Computed values

NbWRu2Co2 (Imm2) by hybrid DFT (HSE06) → calculated electronic band gap 0.00 eV
cubic NaSrCoH6 (F-43m, #216) by MACE-MPA-0 (machine-learned potential) → polycrystalline longitudinal elastic wave velocity vl 4.943 km/s, speed of sound (shear waves, polycrystal) 2.751 km/s, ΘD (elastic) 413.6 K
hexagonal Mo2Cu3Ni3 (P-6m2, #187) by DFT (PBEsol) → density of electronic states g(E) within roughly 0.2 eV on either side of the Fermi level 1.297 states/eV per atom
tetragonal TiIr2Ga (I4/mmm, #139), -3% [001] uniaxial strain, lateral dimensions fixed by DFT (r2SCAN) → average nearest-neighbor distance ⟨dNN⟩ 2.635 angstrom, shortest Ti–X distance (X in the first shell) 2.635 angstrom, largest Ti–ligand distance in the first coordination shell 2.884 angstrom
monoclinic Cs2SiS3 (C2/m, #12), uniaxial strain ∥ [100]: +3% by PET-OMat-S (machine-learned potential) → mean atomic volume 35.7 Å³/atom
KNi2S2 (I4/mmm) by vdW-DF-cx → formation energy from the elements -0.71 eV/atom
monoclinic W2GeSi3 (Cm, #8) by PET-OMAD-S (machine-learned potential) (remark: without LO-TO splitting) → ω_max(Γ) 409 cm-1
tetragonal TiIr, uniaxial strain ∥ [110]: -0.8% by r2SCAN+rVV10 → density of electronic states g(E) within roughly 0.2 eV on either side of the Fermi level 0.871 states/eV per atom, mean Fermi speed 4.525 10⁵ m/s, E(ε) − E(0) 0.485 meV atom⁻¹, longitudinal stress in uniaxial tension (+) or compression (−) -1.477 GPa
PdAu2Al4 (R-3m) by SCAN → density of electronic states g(E) within roughly 0.2 eV on either side of the Fermi level 0.324 states/eV per atom
tetragonal La2MnCo3P4 (P-4m2, #115) by SevenNet-0 (machine-learned potential) → mean atomic volume 15.1 Å³/atom
CuAu-ordered CuInS2 (P-4m2, #115), +1.6% isotropic strain within the (001) plane by evGW0@r2SCAN → onset energy of strong light absorption (abs. coeff. 10/μm) 1.995 eV, reflectance (589 nm) 25.99 %, refractive index n (λ = 589 nm) 2.947, imaginary part of the refractive index at 589 nm 0.590, refractive index n (λ = 193 nm) 2.295, imaginary part of the refractive index at 193 nm 1.905 [lab value: unstrained CuInS2 (chalcopyrite, I-42d): refractive index 2.6]
monoclinic Pb6SSeTe4 (Cm, #8), -3% isotropic strain within the (100) plane by hybrid DFT (HSE06) → largest Se–ligand distance in the first coordination shell 3.421 angstrom, strain perpendicular to the (100) plane 1.657 %